Compound; System; Functional; Remark; Result
Ge(111)–H (one H per surface Ge) after uptake of 1.6 O per nm²; simulation cell with a 1.25 nm² cross-section parallel to the surface; r²SCAN+rVV10; -; "mean Bader charge (added O bonded to 1 Ge and 1 H) -1.20 e; mean O-Ge bond length (added O bonded to 1 Ge and 1 H) 1.807 Å; mean O-H bond length (added O bonded to 1 Ge and 1 H) 0.965 Å"
bixbyite-type Y2O3(111) with 3.1 HBr per nm² adsorbed on the clean surface; simulation cell with a 1.94 nm² cross-section parallel to the surface; r²SCAN+rVV10; a rebuilt layer, which a real surface needn't reach; "mean Bader charge (added Br bonded to 3 Y) -0.77 e; mean Br-Y bond length (added Br bonded to 3 Y) 3.032 Å"
F-bearing a-HfO2 in a rearranged geometry after 1:2 exchange of O for F at 1.7 O sites/nm²; simulation cell with a 1.20 nm² cross-section parallel to the surface; r²SCAN+rVV10; "a rebuilt layer, which a real surface needn't reach; one patch of a glass that a learned potential made"; "mean Bader charge (added F bonded to 2 Hf) -0.77 e; mean F-Hf bond length (added F bonded to 2 Hf) 2.123 Å"
initially unpassivated iridium (100) surface with bromine adsorbed to an areal density of 3.4 atoms/nm²; simulation cell with a 1.18 nm² cross-section parallel to the surface; r²SCAN+rVV10; -; "mean Bader charge (added Br bonded to 2 Ir) -0.26 e; mean Br-Ir bond length (added Br bonded to 2 Ir) 2.512 Å"
diamond(111), with one H on each top C atom, after adsorbing 13.7 H per nm²; simulation cell with a 0.88 nm² cross-section parallel to the surface; r²SCAN+rVV10; a rebuilt layer, which a real surface needn't reach; "mean Bader charge (added H bonded to 1 C) -0.02 e; mean H-C bond length (added H bonded to 1 C) 1.094 Å"
initially bare Si(111), with adatoms and rest atoms (2×2), after adsorbing 7.8 HBr per nm²; 1.53 nm² cell; r²SCAN+rVV10; a rebuilt layer, which a real surface needn't reach; "mean Bader charge (added Br bonded to 1 Si) -0.68 e; mean Br-Si bond length (added Br bonded to 1 Si) 2.222 Å"
initially bare anatase TiO2(001), after adsorbing 5.5 HF per nm²; 1.28 nm² cell; r²SCAN+rVV10; "a rebuilt layer, which a real surface needn't reach; the starting surface has a lower form"; "mean Bader charge (added F bonded to 1 Ti) -0.69 e; mean F-Ti bond length (added F bonded to 1 Ti) 1.832 Å"
α-quartz SiO2(10-10) with 7.6 vicinal silanols per nm², after adsorbing 4.6 HF per nm²; simulation cell with a 1.31 nm² cross-section parallel to the surface; r²SCAN+rVV10; -; "mean Bader charge (added F bonded to 1 Si) -0.87 e; mean F-Si bond length (added F bonded to 1 Si) 1.581 Å"
hexagonal La2O3(0001) surface, bare to begin with, after 1.7 O per nm² were each replaced by 2 Cl; simulation cell with a 1.20 nm² cross-section parallel to the surface; r²SCAN+rVV10; -; "mean Bader charge (added Cl bonded to 3 La) -0.77 e; mean Cl-La bond length (added Cl bonded to 3 La) 2.979 Å"